DFT results

A (110)-oriented surface of tetragonal Ni<sub>4</sub>Pt (space group I4/m) (slab thickness = 4.0 Å) was studied in r²SCAN, where its surface energy equals 2.5 J m-2.

Within PBEsol, the (10-10) AlCoF6 surface (space group R-3, No. 148) (t_film = 4.3 Å) (remark: doubtful: the cells may differ in a second way, such as a distortion that only some of them made, so their differences needn't come from the stated change) is found to have a surface energy of 0.4 J m-2.

Within PBEsol+D3(BJ), a (11-20)-oriented surface of rhombohedral ordered Rb<sub>2</sub>S<sub>0.5</sub>Se<sub>0.5</sub> (space group R-3m) (slab thickness = 5.5 Å) (remark: doubtful: it includes the strain energy of another functional's geometry) is found to have a surface energy of 0.3 J m-2.

A (10-10)-oriented surface of hexagonal Zn<sub>2</sub>Ag<sub>3</sub>La (space group P6<sub>3</sub>/mmc) (slab thickness = 7.9 Å) was studied in PBEsol (remark: doubtful: the cells may differ in a second way, such as a distortion that only some of them made, so their differences needn't come from the stated change), where its surface energy equals 1.1 J m-2.

A (11-20)-oriented surface of trigonal AuPt<sub>2</sub>Sr<sub>6</sub> (space group P-31m) (slab thickness = 7.4 Å) was studied in r2SCAN+SOC (remark: doubtful: it includes the strain energy of another functional's geometry), where its surface energy equals 0.6 J m-2.

Within r²SCAN, a (010)-oriented surface of monoclinic Nb<sub>3</sub>TaAs<sub>2</sub>P<sub>2</sub> (space group Cm) (slab thickness = 6.8 Å) is found to have a surface energy of 2.5 J m-2.

A (100)-oriented surface of orthorhombic lead(II) chloride (slab thickness = 7.7 Å) was studied in PBEsol, where its surface energy equals 0.2 J m-2.

A (110)-oriented surface of tetragonal RuNb<sub>5</sub> (space group P4/mmm) (slab thickness = 6.8 Å) was studied in PET-OMat-S (machine-learned potential), where its surface energy equals 2.2 J m-2.

A (110)-oriented surface of tetragonal Zn<sub>4</sub>Ag<sub>4</sub>Au (space group I4/mmm) (slab thickness = 12.4 Å) was studied in PBEsol, where its surface energy equals 1.1 J m-2.

A (10-10)-oriented surface of hexagonal InRuLa (space group P-62m) (slab thickness = 19.3 Å) was studied in r²SCAN, where its surface energy equals 1.0 J m-2.

Within PET-OMAD-S (machine-learned potential), the (010) surface of Mg2ZrIr3 (space group Cmmm) (6.7 Å film) is found to have a surface energy of 2.2 J m-2.

Within PBEsol, the (100) surface of BaZnBiSb (space group I4/mmm) (9.1 Å film) is found to have a surface energy of 0.5 J m-2.

Within PBEsol, a (110)-oriented surface of tetragonal AlRu<sub>4</sub>Nb<sub>3</sub> (space group P4/mmm) (slab thickness = 4.3 Å) is found to have a surface energy of 2.3 J m-2.

Within HSE06, a (100)-oriented surface of tetragonal Al<sub>5</sub>NbTi<sub>2</sub> (space group I4/mmm) (slab thickness = 5.9 Å) (remark: doubtful: it includes the strain energy of another functional's geometry) is found to have a surface energy of 1.9 J m-2.

Within PBEsol, a (11-20)-oriented surface of trigonal GaB<sub>2</sub>P<sub>2</sub>Sb (space group P3m1) (slab thickness = 7.2 Å) is found to have a surface energy of 0.9 J m-2.

Within EAM (force field), a (10-11)-oriented surface of rhombohedral Ag<sub>2</sub>Pt<sub>3</sub> (space group R-3m) (slab thickness = 7.2 Å) is found to have a surface energy of 1.8 J m-2.